At the r²SCAN shifted to the HSE06 gap + spin-orbit coupling level, Cs$_3$IBr$_2$ [#164] shows a direct absorption onset at α = 1 μm⁻¹ of 4.86 eV, a theoretical onset energy in excess of the band gap E$_g$ of 0.18 eV, a direct absorption onset at α = 10 μm⁻¹ of 5.61 eV, a direct absorption coefficient at 589 nm of 0.00 per μm and an ideal PCE at 0.5 μm absorber thickness (direct transitions only) of 0.0 %.